Calculated properties

According to optB86b-vdW, Ag$_2$Au$_6$InSb (C2) (remark: doubtful: it includes the strain energy of another functional's geometry) has a mixing energy relative to AgAu$_3$Sb and AgAu$_3$In in the C2/c structure of -6.053 meV/atom.